DFT results

crystal; system; theory; remark; C_Q (e²qQ/h) of ¹⁷O [MHz]
a-In-Ga-O (cation ratio In:Ga = 1:1); "O atom (bonded to 2 In and 2 Ga; to 1 In and 2 Ga without the defect; 3.56 Å from the defect) at an O vacancy holding one H (charge -1; as H on metal; the missing O was bonded to 3 In and 1 Ga; nearest metals Ga at 1.9 Å, In at 2.4 Å, In at 2.6 Å, In at 2.7 Å and In at 3.1 Å)"; HSE06 on r2SCAN geometries; "such values missed their lab check; a learned potential made the glass; it may ionize in a larger cell; metals trap two of the electrons, and in HSE06 such forms are almost never as stable as charge +1; includes a lasting rearrangement of the glass"; -3.92